Simulation summary

[PET-OMAD-S+D3(BJ) (machine-learned potential)] SrScAgSeTe2 in Cmcm: mean atomic volume = 24.7 Å^3/atom
[PBEsol] LiMgCl2Br in P21/m: arithmetic mean of the Voigt and Reuss shear moduli = 11.25 GPa, E_VRH = 28.42 GPa, Poisson's ratio (Hill) = 0.263, aggregate compressional wave velocity VP = 3.568 km s⁻¹, transverse sound velocity vt of the polycrystalline aggregate = 2.024 km s⁻¹
[vdW-DF-cx] Fr1 In1 O2 in I-42d, (110) face, 20.2 Å film (remark: doubtful: it includes the strain energy of another functional's geometry): surface formation energy = 0.79 J m⁻²
[r2SCAN+rVV10] TaNiAl6 in C2: N(E) within ~0.4 eV of EF = 0.317 states/eV per atom
[optB88-vdW] In3Al2N3P2 in Cm, (010) surface, 7.2 Å film (remark: doubtful: it includes the strain energy of another functional's geometry): surface formation energy = 1.01 J m⁻²
[r2SCAN] Ag1 Ca6 Pd5 in Cmmm: N(E) within ~0.4 eV of EF = 0.317 states/eV per atom
[EAM (force field)] Cu1 Mo1 Pt2 in P4/mmm: mean atomic volume = 14.3 Å^3/atom
[PBEsol] Cd1 Ge1 Yb1 in P31m, Yb_Cd (q = 0) center, 27-atom cell, from the pure elements (remark: doubtful): formation enthalpy = -0.07 eV
[PBEsol] In2 Mn1 Ru1 Sn2 in P42_12: formation energy per atom = -0.07 eV/atom
[PBEsol] Ga1 Sb3 Sn1 Zn1 in Imm2, (010) face, 8.9 Å film: electron affinity χ = 4.38 eV
[HSE06+D3(BJ)] Fe1 Nb1 Se2 in P2_1/c, 2D sheet, 2 layers: N(E) within ~0.2 eV of EF = 0.092 states/eV per atom, electron spin polarization in an energy window around EF = 5.61 %, largest local spin magnetic moment μ_spin = 2.908 Bohr magnetons
[PBEsol] Ca1 Pd2 Sc2 in P4/mbm: lowest optical phonon frequency at Γ (imaginary shown as negative) = 69.52 cm-1